am-InGaZnO₄, Ga atom (neighbours O at 1.91, 1.95, 2.06 and 2.06 Å; H at 1.57 Å; nearest metal Ga at 2.94 Å; 1.57 Å from the defect) at an O vacancy holding one H (charge +1; as H on metal; the missing O was bonded to 2 Ga and 1 Zn; nearest metals Ga at 1.9 Å, Zn at 2.4 Å, Ga at 2.9 Å, Ga at 3.0 Å and In at 3.5 Å) by HSE06 ΔSCF on r2SCAN geometries (remark: not checked against measurements; a learned potential made the glass; without the cell's charged background, about 0.2 eV higher per unit of positive charge) -> core-level Ga 2p binding-energy shift (relative to its element's mean in the defect-free film) -0.37 eV
Cu on W's site in amorphous W50Si20N30, mean over sites by PBEsol on r2SCAN geometries (remark: not checked against measurements; a learned potential made the glass; the glass settled further at some sites; some hops differ from the host atom's; sites were chosen for an easy hop of the host's atom) -> binding energy to a neighbouring W vacancy (positive if they attract) 0.35 eV, activation energy of the vacancy hop relative to W's own (barrier difference less binding) -1.50 eV
gas-phase reaction Zr(MeCp)2Me(OMe) + NH3 → Zr(MeCp)2Me(NH2) + MeOH by transition-state theory on PBE0-D3(BJ)//ωB97M-V (remark: not checked against measurements; the saddle lies below the separated products; the barrier from the reactants' complex may be much higher) -> log10 of the rate per molecule in s⁻¹ under 100 Pa of the co-reactant (200 °C) -5.9, log10 of the rate per molecule in s⁻¹ under 100 Pa of the co-reactant (300 °C) -4.6, log10 of the rate per molecule in s⁻¹ under 100 Pa of the co-reactant (400 °C) -3.8
amorphous HfO₂ surface bearing 6.7 OH groups per nm², reaction C2H3O2* + H2 → AcOH + H* at a full inhibitor layer of acetic acid (bound by AcOH + OH* → C2H3O2* + H2O; 6.7 per nm²), 10 Pa gas pressure, 1.19 nm² cell by transition-state theory on r2SCAN+rVV10 (remark: this method missed its lab check on layers' densities and losses; one patch of a glass that a learned potential made; with estimated vibrations) -> Arrhenius activation energy of desorption of the gaseous product (250 °C) 0.60 eV, log10 of the prefactor of desorption of the gaseous product in s⁻¹ (250 °C) 16.8, log10 of the rate constant of desorption of the gaseous product in s⁻¹ (250 °C) 11.1
N_O in amorphous In-Zn oxide (In:Zn = 5:1) by HSE06 (remark: a learned potential made the glass; not checked against measurements, and a related check on crystals missed; a single hole may be bound too weakly) -> standard deviation over sites of the effective correlation energy U 0.52 eV
GaEt3 adsorbed on bare Pt(111), coverage 0.94 per nm², intact by vdW-DF2 (remark: the same calculation in r2SCAN+rVV10 missed its lab check; at best metastable, as a reacted form is lower in r2SCAN+rVV10) -> adsorption energy (negative if bound) -0.89 eV
Ge(111) with a single hydrogen atom chemisorbed on each first-layer germanium atom, etch step (*Ge)3GeH + HF(g) + H2O(g) → (*Ge)2GeHF + *GeH + H2O(g) (HF breaking the Ge-Ge back bond, with H2O as the proton's relay), 1.25 nm² surface cell by rev-vdW-DF2//r2SCAN+rVV10 (remark: not checked against measurements) -> co-adsorption energy of both molecules before reaction (negative if bound) -0.65 eV, reaction energy (from the separated reactants to the separated products) 0.58 eV, reaction energy (from the separated reactants to the adsorbed products, before desorption) 0.31 eV, desorption energy of the gaseous product 0.27 eV
H abstraction from adsorbed BH₂OC(CH₃)(CHC(CH₃)(O)), giving BHOC(CH₃)(CHC(CH₃)(O))* + H*, on Mo(110) by RPBE//rev-vdW-DF2 (remark: not checked against measurements) -> reaction energy (each species adsorbed separately) -0.28 eV
OH-terminated α-cristobalite SiO₂(101), 4.9 single SiOH/nm², reaction O-SiMe3* + Hf(NEtMe)4 → O-Hf(NEtMe)3* + SiMe3(NEtMe) (inhibitor's displacement; following O-H* + SiMe3(NMe2) → O-SiMe3* + HNMe2; the grafted Si is bonded to one O of the surface), 1.63 nm² surface cell by RPBE//r2SCAN+rVV10 (remark: not checked against measurements; a higher saddle may lie on the way; other bonds change too) -> reverse barrier (from the adsorbed products) 2.48 eV
BaPdAs (space group P6̄m2), geometry optimized at the r²SCAN level by PBEsol (remark: without dispersion, so weakly bound layers or chains may lie too far apart) -> product ρλ of resistivity and mean free path (constant mean free path, along a) 12.6 ×10⁻¹⁶ Ω m², product ρλ of resistivity and mean free path (constant mean free path, along c) 86.7 ×10⁻¹⁶ Ω m², product ρλ of resistivity and mean free path (constant mean free path, from the conductivity's mean over directions) 17.6 ×10⁻¹⁶ Ω m²
HfO₂ (polar orthorhombic, Pca2_1) with Zr on 50% of cation sites, dopants filling adjacent cation planes in turn, the planes perpendicular to the orthorhombic c axis of the polar phase, stress-free Hf₁₆Zr₁₆O₆₄ cell, monodomain, 1 = long axis, 3 = polarization direction with fluorite as the nonpolar reference by r2SCAN+rVV10 -> clamped-ion piezoelectric constant e33 0.64 C/m², internal-strain part of the piezoelectric constant e33 -2.15 C/m², clamped-ion elastic constant C33 439 GPa
β-Si₃N₄(0001) with 6.0 NH₂/nm² and 6.0 NH/nm², band of the C-H stretch of CH3 bonded to N (mixed with the symmetric C-H stretch of CH3 bonded to N; the 3rd highest in wavenumber of 3 such; 2 modes per cell) at the reacting site after the step N-H* + HfCp(NMe2)3 → N-Hf(C5H5)(NMe2)2* + HNMe2, cell area 1.5 nm² by rev-vdW-DF2 (remark: the product may have lower forms) -> mean length of the stretching bonds 1.112 Å
SiHCl₃ adsorbed on the Ir(111) surface by rev-vdW-DF2 (remark: some starts fell apart, so it may be short-lived) -> Cl-Si bond length within the adsorbate 2.05 Å, Si-H bond length within the adsorbate 1.48 Å
otherwise H-covered Si(001)-2×1, with its top layer of Ge, band of the symmetric B-H stretch of BH2 bonded to two Ge (one mode per cell) at the reacting site after the step B2H6(g) → BH3* + BH3(g) (at the two atoms of one dimer (bare Ge and bare Ge)), cell area 2.4 nm² by r2SCAN+rVV10 (remark: not checked against measurements; this method's intensities are noisy on Si and Ge, and weak ones by twofold or more; the product may have lower forms) -> infrared intensity (per cell, field normal to the surface) 21 km/mol
rutile germanium oxide (space group P4₂/mnm), vacant Ge site (VGe), charge 0, spin 1, about Cs symmetry, nucleus: Ge with 6 O at 1.73 to 2.17 Å, 2.96 Å from the atom with the most spin by r2SCAN on HSE06 geometries (remark: a lower, rearranged state exists; the state is in doubt; the ground state is unsure; the isotropic part lacks core polarization) -> isotropic ⁷³Ge hyperfine coupling a 5.72 MHz, axial ⁷³Ge hyperfine coupling b (A∥ = a + 2b) -0.41 MHz
an O vacancy in amorphous In-Ga-Zn oxide (In:Ga:Zn = 10:1:1) by HSE06 (relaxed in HSE06) (remark: a learned potential made the glass; not checked against measurements; the RPA puts such levels lower in energy; leaves out sites that trap nothing; some of its traps are shallow in r2SCAN, and may ionise in a larger cell) -> standard deviation over sites of the transition level (+2/0) 0.42 eV, standard deviation over sites of the transition level (+2/0, after any downhill hop at each charge) 0.31 eV, standard deviation over sites of the transition level (+2/0, with both charges kept at one site) 0.34 eV